DFT results

Y₂MgHfO₆ in R3; r²SCAN; electron mass (in the ab plane) 0.83 m_e; electron mass (along c) 0.57 m_e
C₁₈H₂₀N₂S₂ in P1̄; r2SCAN+rVV10; electron mass (at 4° from the normal to the bc plane) 3.4 m_e; electron mass (at 4° from b) 5.5 m_e; electron mass (at 2° from the normal to the ab plane) 43 m_e
Li2PaF6 in P-31m; r²SCAN; electron mass (along c) 28 m_e
matlockite-type CaIF in P4/nmm; r2SCAN+rVV10; electron mass (in the ab plane) 1.2 m_e; electron mass (along c) 1.1 m_e
K₂(H₂O₂)(C₂O₄) in C2/c; r²SCAN; electron mass (at 17° from a) 5.3 m_e; electron mass (at 17° from the normal to the ab plane) 11 m_e; electron mass (along b) 12 m_e
RbPo in Pbam; r2SCAN+rVV10; electron mass (along a) 0.37 m_e; electron mass (along b) 0.72 m_e; electron mass (along c) 1.8 m_e
La5O4(SeO3)2Br3 in C2/m; r²SCAN; electron mass (along b) 1.3 m_e; electron mass (at 6° from the normal to the ab plane) 3.5 m_e; electron mass (at 6° from a) 5.6 m_e
AgZn₂WO₆ in C2/m; r²SCAN; electron mass (along b) 2.4 m_e; electron mass (at 7° from the normal to the ab plane) 8.6 m_e; electron mass (at 7° from a) 16 m_e